DFT (LDA) predicts that t-Hf₀.₅Zr₀.₅O₂ (space group P42/nmc) with 6.25% of the anion sites occupied by S (fully relaxed, single Hf₁₆Zr₁₆O₆₀S₄ SQS) (remark: not checked against measurements; the tetragonal cell is distorted, and is tetragonal only on average) has a longest pseudocubic axis of 5.196 Å.